Within r2SCAN, As4BaMg2Sr3 [Cm] (uniaxial strain ∥ [001]: +1.5%) is found to have a lattice constant a of 16.61 Å, a unit-cell parameter b of 4.455 Å, a cell length c of 8.131 Å, a ρ_calc of 4.132 g/cm^3, a ⟨dNN⟩ of 2.871 Å and a smallest first-neighbour distance of barium of 3.173 Å.
Within r2SCAN, Al5P3Sb2 [R3m] ((10-10) in-plane biaxial strain of -3%) is found to have a lattice constant a of 4.098 Å, a cell length c of 48.54 Å, a ρ_calc of 3.415 g/cm^3, a ⟨dNN⟩ of 2.405 Å, a smallest first-neighbour distance of phosphorus of 2.330 Å and a distance from phosphorus to the furthest atom in its first coordination sphere of 2.454 Å.
Mo3S3Se2Te [Cm] was studied in r²SCAN+D3(BJ), where its lattice constant a equals 16.94 Å, its unit-cell parameter b equals 3.275 Å, its cell length c equals 6.783 Å, its ρ_calc equals 6.154 g/cm^3, its ⟨dNN⟩ equals 2.460 Å and its lattice angle β of the conventional cell equals 106.2 °.
MgRh5 [R32] ((0001) in-plane biaxial strain of +2.4%) was studied in r2SCAN, where its lattice constant a equals 4.840 Å, its cell length c equals 12.81 Å, its ρ_calc equals 10.33 g/cm^3, its ⟨dNN⟩ equals 2.644 Å, its smallest first-neighbour distance of magnesium equals 2.682 Å and its distance from magnesium to the furthest atom in its first coordination sphere equals 2.795 Å.
Within HSE06, BiFe2O8Sb [Immm] is found to have a lattice constant a of 6.294 Å, a unit-cell parameter b of 6.502 Å, a cell length c of 6.727 Å, a ρ_calc of 6.881 g/cm^3, a ⟨dNN⟩ of 1.997 Å and a distance from iron to the furthest atom in its first coordination sphere of 2.048 Å.
PdRb2Te2 [Immm] was studied in r2SCAN, where its lattice constant a equals 4.053 Å, its unit-cell parameter b equals 8.169 Å, its cell length c equals 10.75 Å, its ρ_calc equals 4.969 g/cm^3, its ⟨dNN⟩ equals 3.074 Å and its mean separation ⟨d⟩ between rubidium and its 17 closest neighbors equals 4.142 Å.
Within r2SCAN, Au2BrCs3 [Immm] is found to have a lattice constant a of 5.146 Å, a unit-cell parameter b of 7.287 Å, a cell length c of 15.51 Å, a ρ_calc of 4.983 g/cm^3, a ⟨dNN⟩ of 3.642 Å and a smallest first-neighbour distance of bromine of 3.640 Å.
Within r²SCAN+D3(BJ), Pd4S5Se3 [P3m1] is found to have a lattice constant a of 7.258 Å, a cell length c of 4.789 Å, a ρ_calc of 6.255 g/cm^3 and a ⟨dNN⟩ of 2.420 Å.